Simulation summary

## amorphous SiO2 with 4.1 OH per nm², bis(cyclopentadienyl)cobalt adsorbed on a full inhibitor layer of acetic acid (bound by AcOH + OH* → C2H3O2* + H2O; 3.4 per nm²), 1.45 nm² cell
transition-state theory on r2SCAN+rVV10 results
remark: not checked against measurements; one patch of a glass that a learned potential made; the slab has a lower form; with estimated vibrations
Arrhenius activation energy of molecular desorption (250 °C): 0.50 eV
log10 of the prefactor of molecular desorption in s⁻¹ (250 °C): 16.2
log10 of the rate constant of molecular desorption in s⁻¹ (150 °C): 10.2
log10 of the rate constant of molecular desorption in s⁻¹ (250 °C): 11.4
log10 of the rate constant of molecular desorption in s⁻¹ (350 °C): 12.2